## Nb4GaC2 [R-3m], +2% uniaxial strain along [11-20]
DFT-r2SCAN results
density of states N(E) averaged over approximately E$_F$ ± 0.2 eV: 0.399 states/eV per atom
strain energy per atom: 4.751 meV per atom
stress along the uniaxial loading direction (positive for tension): 5.276 GPa

## TaPt$_6$Pb [Amm2], +0.5% equibiaxial strain in (100)
DFT-r2SCAN results
mean atomic volume: 16.6 Å^3/atom

## Co$_{21}$Ga$_2$B$_6$ [Fm$\bar{3}$m]
DFT-PBEsol results
mean atomic volume: 9.6 Å^3/atom

## MnCo15 [Pm-3m]
DFT-r2SCAN results
ρ$_{calc}$: 8.780 g/cm³
average nearest-neighbor distance: 2.422 angstrom
unit-cell parameter a: 5.621 angstrom
mean Co-site bond distance (CN = 8): 2.432 angstrom

## La$_4$In$_5$S$_{13}$ [Pbam]
DFT-HSE06 results
calculated electronic band gap: 0.00 eV

## Ir$_2$HgGa [Pm$\bar{3}$m]
DFT-PBEsol results
density of states N(E) averaged over approximately E$_F$ ± 0.4 eV: 0.447 states/eV per atom

## RuNi$_2$Pt$_2$Pd [I4mm]
DFT-HSE06 results
remark: doubtful: it includes the strain energy of another functional's geometry
formation enthalpy: -0.08 eV per atom

## Cs$_2$Cd$_2$PBi [P4mm], at the lattice parameters of Cs$_2$Cd$_2$AsBi
DFT-r2SCAN results
density of states N(E) averaged over approximately E$_F$ ± 0.2 eV: 0.079 states/eV per atom

## TaMoNiAl$_9$ [R3]
EAM (force field) results
remark: doubtful: it relaxed to a cell whose proportions differ from the given one's by over 8%
elastic constant C$_{44}$: 19.26 GPa
VRH Poisson's ratio: 0.334
longitudinal acoustic velocity (polycrystalline average): 4.584 km/s
transverse wave speed c$_T$ in a polycrystalline solid: 2.290 km/s
θ$_D$ from elastic constants: 301.3 K

## Rb$_2$PbTe$_2$ [Ibam], +0.75% equibiaxial strain in (001)
DFT-HSE06 results
longest Te–X distance (X = first-shell neighbor): 3.153 angstrom
ε$_⊥$ (normal to the (001) plane): -0.562 %

## Mo$_3$IrN [Pm$\bar{3}$m]
DFT-PBEsol results
wavenumber of the lowest-lying optical phonon at the Brillouin zone centre (negative if imaginary): -87.13 cm^-1

## Mn(dca)2 [P4$_2$/mnm]
PET-OMat-S+D3(BJ) (machine-learned potential) results
remark: not the ground state
formation enthalpy: 0.17 eV per atom

## PdNiCuSn [Pmmm], +1.2% shear strain between [001] and [010]
DFT-r2SCAN results
density of states N(E) averaged over approximately E$_F$ ± 0.2 eV: 0.411 states/eV per atom
⟨v$_F$⟩: 6.238 10⁵ m/s
strain energy per atom: 0.345 meV per atom
shear stress τ: 0.682 GPa

## eriochalcite (H$_4$CuO$_2$Cl$_2$)
LDA+U results
largest local spin magnetic moment μ$_{spin}$: 0.623 Bohr magnetons

## Bi4Se3Te3 [R3m], +1.6% uniaxial strain along [11-20]
BEEF-vdW results
mean atomic volume: 34.5 Å^3/atom

## ZrMnPd$_6$ [P4/mmm]
PBEsol+SOC results
net magnetization: 0.52 Bohr magnetons per atom